HSE06 gives the (001) surface of Ba2ScO4 (space group I4/mmm) (19.8 Å film) an average DOS within approximately ±0.2 eV of the Fermi level of 0.731 states/eV per atom.

mBEEF gives a (001) film of SrIr4Ga2Ge4 (about 9 Å thick (on the ordered crystal's own axes)) an average DOS within approximately ±0.2 eV of the Fermi level of 0.410 states/eV per atom.